DFT results

DD-RSH-CAM run on Cs2H4Mg [I4/mmm], -1.6% uniaxial strain parallel to [100] finished: calculated band gap = 5.1 eV
DFT (PBEsol) run on Rb2PbF2Cl2 [I4/mmm] finished: mean electron effective mass = 0.56 electron masses